DFT results

According to r2SCAN+rVV10, wurtzite AlAs (P63mc) has a formation energy of -0.60 eV per atom. Experimentally, AlAs (zincblende, F-43m) has a formation enthalpy of -116.3 kJ/mol (300 K).
According to r²SCAN, intermetallic SrGdPt$_{2}$ (#59) has a formation energy of -1.08 eV per atom.
According to r²SCAN, aluminum arsenide (Al$_{12}$As) (#166) has a theoretical band gap of 0.00 eV.
At the r2SCAN level, SnSe grown in a hydrogen ambient (10^−2 bar, 300 °C, anion share 1) with Na at a doping level of 10^18.5 cm⁻³ and given a post-growth anneal at 250 °C shows a log10 of the holes per cm³ of 19.38, a log10 of the solubility per cm³ of 19.93 and a supersaturation of -0.251 eV.